{"formula": "Zr", "sg": "P6_3/mmc", "case": "Cr impurity", "xc": "PBEsol on r²SCAN geometries", "remark": "the same calculation in r2SCAN missed its lab check", "equilibrium activation energy of diffusion as an interstitial, from its most stable site [eV]": 0.84}
{"formula": "NTa", "sg": "P-6m2", "case": "Mn impurity, chemical potentials bounded by the elemental phases or spontaneous vacancy formation, competing compounds not considered", "xc": "PBEsol on r²SCAN geometries", "remark": "not checked against measurements", "equilibrium activation energy of diffusion as an interstitial, from its most stable site (Ta-rich) [eV]": 8.96, "equilibrium activation energy of diffusion as an interstitial, from its most stable site (N-rich) [eV]": 11.63}
{"formula": "Hf", "sg": "P6_3/mmc", "case": "Ir impurity", "xc": "PBEsol on r²SCAN geometries", "remark": "the same calculation in r2SCAN missed its lab check; this route is in doubt", "equilibrium activation energy of diffusion as an interstitial, from its most stable site [eV]": 2.02}
{"formula": "HfB2", "sg": "P6/mmm", "case": "dissolved W, rich limits set by the pure elements or spontaneous vacancies, ignoring other compounds", "xc": "PBEsol on r²SCAN geometries", "remark": "not checked against measurements; may not be converged with the cell's size; this route is in doubt", "equilibrium activation energy of diffusion as an interstitial, from its most stable site (Hf-rich) [eV]": 13.24, "equilibrium activation energy of diffusion as an interstitial, from its most stable site (B-rich) [eV]": 16.48}
{"formula": "Mo3Si", "sg": "Pm-3n", "case": "dissolved Rh, rich limits set by the pure elements or spontaneous vacancies, ignoring other compounds", "xc": "RPBE on r²SCAN geometries", "remark": "not checked against measurements", "equilibrium activation energy of diffusion as an interstitial, from its most stable site (Mo-rich) [eV]": 6.48, "equilibrium activation energy of diffusion as an interstitial, from its most stable site (Si-rich) [eV]": 6.22}
{"formula": "NTa2", "sg": "P-31m", "case": "Ga impurity, chemical potentials bounded by the elemental phases or spontaneous vacancy formation, competing compounds not considered", "xc": "RPBE on r²SCAN geometries", "remark": "not checked against measurements", "equilibrium activation energy of diffusion as an interstitial, from its most stable site (Ta-rich) [eV]": 4.74, "equilibrium activation energy of diffusion as an interstitial, from its most stable site (N-rich) [eV]": 5.91}
{"formula": "NbSi2", "sg": "P6222", "case": "dissolved Cr, rich limits set by the pure elements or spontaneous vacancies, ignoring other compounds", "xc": "RPBE on r²SCAN geometries", "remark": "not checked against measurements", "equilibrium activation energy of diffusion as an interstitial, from its most stable site (Nb-rich) [eV]": 3.23, "equilibrium activation energy of diffusion as an interstitial, from its most stable site (Si-rich) [eV]": 4.61}
{"formula": "NTi", "sg": "Fm-3m", "case": "Sn impurity, chemical potentials bounded by the elemental phases or spontaneous vacancy formation, competing compounds not considered", "xc": "r2SCAN", "remark": "not checked against measurements", "equilibrium activation energy of diffusion as an interstitial, from its most stable site (Ti-rich) [eV]": 11.04, "equilibrium activation energy of diffusion as an interstitial, from its most stable site (N-rich) [eV]": 13.25}
{"formula": "RhSi", "sg": "Pnma", "case": "Au impurity, chemical potentials bounded by the elemental phases or spontaneous vacancy formation, competing compounds not considered", "xc": "r2SCAN", "remark": "not checked against measurements", "equilibrium activation energy of diffusion as an interstitial, from its most stable site (Rh-rich) [eV]": 3.09, "equilibrium activation energy of diffusion as an interstitial, from its most stable site (Si-rich) [eV]": 4.68}
{"formula": "MoSi2", "sg": "I4/mmm", "case": "Mn impurity, chemical potentials bounded by the elemental phases or spontaneous vacancy formation, competing compounds not considered", "xc": "PBEsol on r²SCAN geometries", "remark": "not checked against measurements; may not be converged with the cell's size; this route is in doubt", "equilibrium activation energy of diffusion as an interstitial, from its most stable site (Mo-rich) [eV]": 5.74, "equilibrium activation energy of diffusion as an interstitial, from its most stable site (Si-rich) [eV]": 7.54}
{"formula": "NiSi2", "sg": "Fm-3m", "case": "dissolved Cr, rich limits set by the pure elements or spontaneous vacancies, ignoring other compounds", "xc": "RPBE on r²SCAN geometries", "remark": "not checked against measurements", "equilibrium activation energy of diffusion as an interstitial, from its most stable site (Ni-rich) [eV]": 4.31, "equilibrium activation energy of diffusion as an interstitial, from its most stable site (Si-rich) [eV]": 4.37}